At the r²SCAN+rVV10 with HSE06 band edges level, I41/a ZrGeO4(001) on R-3m Bi2Se3(0001) shows a valence-band edge of ZrGeO4 above that of Bi2Se3 of -2.84 eV and a conduction-band edge of ZrGeO4 above that of Bi2Se3 of 2.76 eV. According to r²SCAN+rVV10, a film of cubic SnTe (100) on cubic SrTiO3 (100), coincidence cell 2 has a work of separation per unit area of 0.601 J/m2, a shortest interatomic distance across the interface of 2.08 Å and a dipole potential step across the interface of 1.76 eV. At the r²SCAN+rVV10 with HSE06 band edges level, hexagonal CdSe (10-10)/cubic CaO (100) shows a valence-band edge of CdSe above that of CaO of 0.772 eV and a conduction-band edge of CdSe above that of CaO of -3.08 eV. At the r²SCAN+rVV10 with HSE06 band edges level, cubic OsSi (100)/cubic CaO (100) shows a valence-band edge of OsSi above that of CaO of 3.62 eV and a conduction-band edge of OsSi above that of CaO of -0.901 eV.